Calculated properties

1. the gas-phase dissociation Ru(allyl)Cl(CO)⁻ → RuCl(CO) + allyl⁻: ωB97M-V//ωB97X-D3(BJ) (remark: not checked against measurements; a ground state's spin is unsure) E_diss at 0 K 4.39 eV
2. the gas-phase dissociation Rh(SiH3)⁻ → Rh⁻ + SiH3: ωB97M-V//ωB97X-D3(BJ) (remark: not checked against measurements; an atom's spin-orbit lowering may be too small) E_diss at 0 K 3.32 eV
3. gas-phase dissociation MoCl3(NEt2)⁻ → MoCl2(NEt2) + Cl⁻: ωB97M-V//ωB97X-D3(BJ) (remark: not checked against measurements) E_diss at 0 K 2.02 eV
4. gas-phase dissociation MoH2Cl4⁺ (in loosely held pieces) → MoH2Cl3⁺ (rearranged) + Cl: ωB97M-V//ωB97X-D3(BJ) (remark: not checked against measurements) E_diss at 0 K 2.95 eV
5. gas-phase fragmentation of the MoH3⁻ anion to MoH2⁻ and atomic hydrogen: ωB97M-V//ωB97X-D3(BJ) (remark: not checked against measurements) E_diss at 0 K 2.59 eV
6. gas-phase dissociation InMe2(StBu)⁻ → InMe2 + StBu⁻: ωB97M-V//ωB97X-D3(BJ) (remark: not checked against measurements) E_diss at 0 K 1.75 eV
7. the gas-phase dissociation TiH3(SH)⁺ (rearranged) → TiH3⁺ (rearranged) + SH: ωB97M-V//ωB97X-D3(BJ) (remark: not checked against measurements; unsure, as CCSD(T) disagrees) E_diss at 0 K 2.66 eV
8. F⁺ elimination from PtF6⁺ in vacuum to yield PtF5: ωB97M-V//ωB97X-D3(BJ) (remark: not checked against measurements; far from the other functionals) E_diss at 0 K 5.42 eV
9. ScCl2⁻ + NCO dissociation channel of gas-phase ScCl2(NCO)⁻: ωB97M-V//ωB97X-D3(BJ) (remark: not checked against measurements) E_diss at 0 K 5.49 eV
10. the gas-phase dissociation ZnFBr⁺ → ZnBr⁺ + F: ωB97M-V//ωB97X-D3(BJ) (remark: not checked against measurements) E_diss at 0 K 2.67 eV
11. the gas-phase dissociation RuCl3⁺ → RuCl2 + Cl⁺: ωB97M-V//ωB97X-D3(BJ) (remark: not checked against measurements) E_diss at 0 K 5.58 eV
12. gas-phase fragmentation of the WO2Br⁻ anion to WOBr⁻ and atomic oxygen: ωB97M-V//ωB97X-D3(BJ) (remark: not checked against measurements; a ground state's spin is unsure) E_diss at 0 K 7.61 eV
13. gas-phase dissociation GeMe3I⁺ → GeMe3⁺ + I: ωB97M-V//ωB97X-D3(BJ) (remark: not checked against measurements) E_diss at 0 K 0.73 eV
14. Br⁺ elimination from NbBr2⁺ in vacuum to yield NbBr: ωB97M-V//ωB97X-D3(BJ) (remark: not checked against measurements) E_diss at 0 K 8.03 eV
15. gas-phase dissociation SnCl4(PMe3)⁺ (in loosely held pieces) → SnCl4 + PMe3⁺: ωB97M-V//ωB97X-D3(BJ) (remark: not checked against measurements) E_diss at 0 K 0.38 eV
16. gas-phase dissociation AlMe3(thf)⁺ → AlMe3⁺ + THF, thf: tetrahydrofuran: ωB97M-V//ωB97X-D3(BJ) (remark: not checked against measurements) E_diss at 0 K 2.20 eV
17. loss of H⁻ from gaseous GeH⁻ leaving a neutral Ge atom: ωB97M-V//ωB97X-D3(BJ) (remark: not checked against measurements; an atom's spin-orbit lowering may be too small) E_diss at 0 K 3.10 eV
18. gas-phase dissociation FeCpH(CO)⁻ → FeH(CO)⁻ + Cp: ωB97M-V//ωB97X-D3(BJ) (remark: not checked against measurements; spin-contaminated) E_diss at 0 K 3.27 eV
19. gas-phase dissociation MoCpMe(CO)3⁻ (rearranged) → MoMe(CO)3⁻ + Cp: ωB97M-V//ωB97X-D3(BJ) (remark: not checked against measurements) E_diss at 0 K 2.33 eV
20. gas-phase dissociation PhPO3H2⁺ → C6H6O2P (SMILES O=[P](O)c1ccccc1) + OH⁺, parent molecule: phenylphosphonic acid: ωB97M-V//ωB97X-D3(BJ) (remark: not checked against measurements) E_diss at 0 K 8.84 eV
21. dissociation of TaF3(NH2)⁻ into TaF2(NH2) and F⁻ in the gas phase: ωB97M-V//ωB97X-D3(BJ) (remark: not checked against measurements) E_diss at 0 K 3.87 eV
22. gas-phase dissociation tBuBr⁻ (in loosely held pieces) → CH3CBrCH3⁻ + CH3, parent molecule: tert-butyl bromide: ωB97M-V//ωB97X-D3(BJ) (remark: not checked against measurements) E_diss at 0 K 3.63 eV
23. gas-phase dissociation ZrCp2Me⁺ → ZrCpMe + Cp⁺: ωB97M-V//ωB97X-D3(BJ) (remark: not checked against measurements) E_diss at 0 K 7.38 eV
24. dissociation of GeBr2I⁻ into GeBr2 and I⁻ in the gas phase: ωB97M-V//ωB97X-D3(BJ) (remark: not checked against measurements) E_diss at 0 K 1.68 eV